Computed values

TiV$_{2}$Cr in Immm by r²SCAN => shear modulus 54 GPa, elastic modulus 139 GPa
BaMg$_{5}$Au$_{2}$ in Immm by r²SCAN => shear modulus 20 GPa, elastic modulus 52 GPa
SrRhP in P2$_{1}$/c by r²SCAN+rVV10 => shear modulus 28 GPa, elastic modulus 75 GPa
SnIrTe in P2$_{1}$/c by r²SCAN+rVV10 => shear modulus 73 GPa, elastic modulus 181 GPa
Y$_{11}$Ge$_{10}$ in I4/mmm by r²SCAN => shear modulus 47 GPa, elastic modulus 118 GPa
Co3Pd8 in C2/m by r²SCAN => shear modulus 61 GPa, elastic modulus 164 GPa
Ruddlesden-Popper Sr$_{3}$Cr$_{2}$O$_{7}$ by r²SCAN => shear modulus 88 GPa, elastic modulus 224 GPa
ZrTa$_{2}$N in P4/nmm by r²SCAN+rVV10 => shear modulus 85 GPa, elastic modulus 225 GPa
FeV2O4 in Fd-3m by r²SCAN+U => shear modulus 57 GPa, elastic modulus 155 GPa
Co3AlSi5 in C2/c by r²SCAN => shear modulus 63 GPa, elastic modulus 169 GPa
MgZnTeSe in P3m1 by r²SCAN => shear modulus 20 GPa, elastic modulus 52 GPa
La2Ce2O7 in Fd-3m by r²SCAN+rVV10 => shear modulus 66 GPa, elastic modulus 171 GPa
TaFeSi in Pnma by r²SCAN => shear modulus 114 GPa, elastic modulus 286 GPa
Cu2ZnGeTe3Se in Cm by r²SCAN+rVV10 => shear modulus 27 GPa, elastic modulus 71 GPa
Sr$_{2}$Ir$_{2}$Ge in C2/c by r²SCAN => shear modulus 37 GPa, elastic modulus 97 GPa
Hf6PtAl2 in P-62m by r²SCAN => shear modulus 71 GPa, elastic modulus 181 GPa